DFT results

[GGA-PBEsol] wurtzite BeSe: formation energy = -0.80 eV per atom
[GGA-PBEsol] spinel MnIn₂O₄: formation energy = -1.56 eV per atom
[rSCAN] Pt₄SiGe₃ (Pm): density of states within about 0.2 eV of the Fermi level = 0.233 states/eV per atom
[GGA-PBE] Hf₃Co₃GeSi₂ (P-62m), using the Ti₃Co₃GeSi₂ cell parameters: density of states within about 0.2 eV of the Fermi level = 0.598 states/eV per atom